Simulation summary

HSEsol gives a free-standing 2D crystal of bismuth tellurochloride [P6$_3$mc, no. 186] (thickness 1 layer) (remark: doubtful) a CBM depth below vacuum of 4.96 eV.
DFT-LDA gives the (111) surface of YSn3 [Pm-3m] (5.3 Å film) (remark: doubtful) a mean density of states in a window of roughly ±0.2 eV centred on E$_F$ of 0.526 states/eV per atom.